DFT results

r2SCAN meta-GGA predicts that La2Pd6AsP (Pmmn, No. 59) has a mean Bader basin volume (La) of 21.8 Å³, a mean Bader basin volume (Pd) of 19.7 Å³, a mean Bader basin volume (As) of 19.5 Å³ and a mean Bader basin volume (P) of 15.6 Å³.
r2SCAN+U gives CsU2O6 (Imma, No. 74) a mean Bader basin volume (Cs) of 41.9 Å³, a mean Bader basin volume (U) of 14.9 Å³ and a mean Bader basin volume (O) of 17.2 Å³.
r2SCAN meta-GGA gives LiPd7 (Fm-3m, No. 225) a mean Bader basin volume (Li) of 3.2 Å³ and a mean Bader basin volume (Pd) of 16.2 Å³.
r2SCAN meta-GGA predicts that Zr2CoIrBi2 (Pm, No. 6) has a mean Bader basin volume (Zr) of 15.3 Å³, a mean Bader basin volume (Co) of 17.0 Å³, a mean Bader basin volume (Ir) of 25.2 Å³ and a mean Bader basin volume (Bi) of 26.8 Å³.
r2SCAN meta-GGA predicts that Cu2AgAu2Zn2 (C2/m, No. 12) has a mean Bader basin volume (Cu) of 12.2 Å³, a mean Bader basin volume (Ag) of 15.8 Å³, a mean Bader basin volume (Au) of 19.5 Å³ and a mean Bader basin volume (Zn) of 12.1 Å³.
r2SCAN meta-GGA gives Y3Ga11 (Immm, No. 71) a mean Bader basin volume (Y) of 16.6 Å³ and a mean Bader basin volume (Ga) of 19.5 Å³.
r2SCAN+rVV10 predicts that Cs2SiB4S9 (C2) has a mean Bader basin volume (Cs) of 40.2 Å³, a mean Bader basin volume (Si) of 5.8 Å³, a mean Bader basin volume (B) of 4.1 Å³ and a mean Bader basin volume (S) of 30.7 Å³.
r2SCAN meta-GGA gives Sc2ZrAg (P4/mmm, No. 123) a mean Bader basin volume (Sc) of 13.9 Å³, a mean Bader basin volume (Zr) of 31.9 Å³ and a mean Bader basin volume (Ag) of 27.8 Å³.
r2SCAN meta-GGA gives lithium dihydrogen arsenate (Pna21, No. 33) a mean Bader basin volume (Li) of 3.1 Å³, a mean Bader basin volume (H) of 1.4 Å³, a mean Bader basin volume (As) of 8.0 Å³ and a mean Bader basin volume (O) of 18.5 Å³.
r2SCAN meta-GGA predicts that CaLa2MgCo (P4/mmm, No. 123) has a mean Bader basin volume (Ca) of 23.1 Å³, a mean Bader basin volume (La) of 33.5 Å³, a mean Bader basin volume (Mg) of 19.9 Å³ and a mean Bader basin volume (Co) of 39.2 Å³.
r2SCAN+U gives Ba2NiTe4O10Cl2 (P-1, No. 2) a mean Bader basin volume (Ba) of 24.5 Å³, a mean Bader basin volume (Ni) of 9.2 Å³, a mean Bader basin volume (Te) of 20.2 Å³, a mean Bader basin volume (Cl) of 30.9 Å³ and a mean Bader basin volume (O) of 15.2 Å³.
r2SCAN meta-GGA gives NbZn5 (Cmmm, No. 65) a mean Bader basin volume (Nb) of 15.8 Å³ and a mean Bader basin volume (Zn) of 14.4 Å³.
r2SCAN meta-GGA predicts that ZnSi64 (P-43m, No. 215) has a mean Bader basin volume (Zn) of 13.3 Å³ and a mean Bader basin volume (Si) of 20.1 Å³.
r2SCAN meta-GGA gives YNiBi (P63mc, No. 186) a mean Bader basin volume (Y) of 16.1 Å³, a mean Bader basin volume (Ni) of 18.1 Å³ and a mean Bader basin volume (Bi) of 31.2 Å³.
r2SCAN meta-GGA predicts that Mg4PtAu (P4/mmm) has a mean Bader basin volume (Mg) of 7.4 Å³, a mean Bader basin volume (Pt) of 48.9 Å³ and a mean Bader basin volume (Au) of 47.4 Å³.
r2SCAN+rVV10 gives Cs6ReP4 (P63mc, No. 186) a mean Bader basin volume (Cs) of 42.3 Å³, a mean Bader basin volume (Re) of 19.5 Å³ and a mean Bader basin volume (P) of 37.4 Å³.
r2SCAN meta-GGA gives Hf3Ni2RhAl3 (P-62m, No. 189) a mean Bader basin volume (Hf) of 14.3 Å³, a mean Bader basin volume (Ni) of 22.0 Å³, a mean Bader basin volume (Rh) of 28.6 Å³ and a mean Bader basin volume (Al) of 9.4 Å³.
r2SCAN meta-GGA predicts that TaNb4C4 (I4/m, No. 87) has a mean Bader basin volume (Ta) of 15.5 Å³, a mean Bader basin volume (Nb) of 12.2 Å³ and a mean Bader basin volume (C) of 11.5 Å³.
r2SCAN meta-GGA gives FeCoNi2 (Cmmm, No. 65) a mean Bader basin volume (Fe) of 10.3 Å³, a mean Bader basin volume (Co) of 10.8 Å³ and a mean Bader basin volume (Ni) of 11.2 Å³.
r2SCAN meta-GGA gives Cr4GaGeN2 (P-6m2, No. 187) a mean Bader basin volume (Cr) of 9.7 Å³, a mean Bader basin volume (Ga) of 17.4 Å³, a mean Bader basin volume (Ge) of 17.4 Å³ and a mean Bader basin volume (N) of 10.0 Å³.
r2SCAN meta-GGA gives Ni2PdS4 (Fd-3m) a mean Bader basin volume (Ni) of 9.4 Å³, a mean Bader basin volume (Pd) of 19.1 Å³ and a mean Bader basin volume (S) of 18.5 Å³.
r2SCAN+rVV10 predicts that Rb6I3Br2Cl (C2/m, No. 12) has a mean Bader basin volume (Rb) of 30.1 Å³, a mean Bader basin volume (I) of 62.4 Å³, a mean Bader basin volume (Br) of 49.4 Å³ and a mean Bader basin volume (Cl) of 42.8 Å³.
r2SCAN meta-GGA gives Hf4VBi2 (I4/mcm) a mean Bader basin volume (Hf) of 18.3 Å³, a mean Bader basin volume (V) of 18.0 Å³ and a mean Bader basin volume (Bi) of 37.7 Å³.
r2SCAN+rVV10 predicts that NaTlRuCl6 (C2, No. 5) has a mean Bader basin volume (Na) of 9.5 Å³, a mean Bader basin volume (Tl) of 29.6 Å³, a mean Bader basin volume (Ru) of 12.6 Å³ and a mean Bader basin volume (Cl) of 29.9 Å³.
r2SCAN+rVV10 predicts that K2InBiO (P21/m, No. 11) has a mean Bader basin volume (K) of 23.1 Å³, a mean Bader basin volume (In) of 23.6 Å³, a mean Bader basin volume (Bi) of 56.9 Å³ and a mean Bader basin volume (O) of 20.5 Å³.
r2SCAN+U gives Cu2NpIrO8 (Cmmm) a mean Bader basin volume (Cu) of 9.2 Å³, a mean Bader basin volume (Np) of 14.0 Å³, a mean Bader basin volume (Ir) of 10.8 Å³ and a mean Bader basin volume (O) of 12.3 Å³.
r2SCAN meta-GGA predicts that Sr3NiAu (C2/m, No. 12) has a mean Bader basin volume (Sr) of 30.9 Å³, a mean Bader basin volume (Ni) of 32.2 Å³ and a mean Bader basin volume (Au) of 49.0 Å³.
r2SCAN meta-GGA gives Cu6Zn3Ga2 (C2/m, No. 12) a mean Bader basin volume (Cu) of 12.8 Å³, a mean Bader basin volume (Zn) of 12.8 Å³ and a mean Bader basin volume (Ga) of 14.2 Å³.
r2SCAN meta-GGA predicts that Ag2ZnGa6 (C2/m, No. 12) has a mean Bader basin volume (Ag) of 20.1 Å³, a mean Bader basin volume (Zn) of 14.2 Å³ and a mean Bader basin volume (Ga) of 17.5 Å³.
r2SCAN meta-GGA gives La2Pt4ZnAl3 (P-4m2, No. 115) a mean Bader basin volume (La) of 21.2 Å³, a mean Bader basin volume (Pt) of 29.2 Å³, a mean Bader basin volume (Zn) of 13.8 Å³ and a mean Bader basin volume (Al) of 7.3 Å³.
r2SCAN meta-GGA predicts that Ni8Ga2Si (C2/m, No. 12) has a mean Bader basin volume (Ni) of 10.9 Å³, a mean Bader basin volume (Ga) of 11.2 Å³ and a mean Bader basin volume (Si) of 11.1 Å³.
r2SCAN meta-GGA predicts that Mn4ZnC2As (P-6m2, No. 187) has a mean Bader basin volume (Mn) of 9.5 Å³, a mean Bader basin volume (Zn) of 16.2 Å³, a mean Bader basin volume (C) of 9.9 Å³ and a mean Bader basin volume (As) of 16.7 Å³.